[Co(C2F3O2)(H2O)5]⁺ in aqueous solution, octahedral, quartet, ligand bound by 1 carboxyl O; ligand, in any protonation state: trifluoroacetate
functional: B3LYP-D4/C-PCM with no outer waters
d(Co–O_carboxyl): 2.092 Å
shortest bond distance between cobalt and an aqua ligand: 2.118 Å
max. cobalt–water bond length r(Co–O_w): 2.133 Å

aqueous [Co(C2H3O2)(H2O)5]²⁺, octahedral, singlet, ligand bound by 1 carboxyl O; ligand, in any protonation state: acetate
functional: B3LYP-D4/C-PCM with no outer waters
d(Co–O_carboxyl): 1.874 Å
shortest bond distance between cobalt and an aqua ligand: 1.901 Å
max. cobalt–water bond length r(Co–O_w): 1.947 Å